When an In atom (neighbours O at 2.04, 2.07, 2.11, 2.15 and 2.20 Å; nearest metal Ga at 3.19 Å; 4.93 Å from the defect) at an O vacancy holding one H (charge 0; as H on metal; the missing O was bonded to 2 Ga and 1 Zn; nearest metals Zn at 1.8 Å, Ga at 1.9 Å, Ga at 1.9 Å, Zn at 3.2 Å and In at 3.3 Å) in amorphous InGaZnO4 is calculated with LAK on r²SCAN geometries (remark: not checked against measurements; a learned potential made the glass; it may ionize in a larger cell; the isotropic part lacks core polarization; this form is never the stable one in HSE06), the isotropic ¹¹⁵In hyperfine coupling is 79.0 MHz, the principal ¹¹⁵In hyperfine value (smallest in size) is 77.0 MHz, the principal ¹¹⁵In hyperfine value (middle in size) is 77.0 MHz and the principal ¹¹⁵In hyperfine value (largest in size) is 84.0 MHz.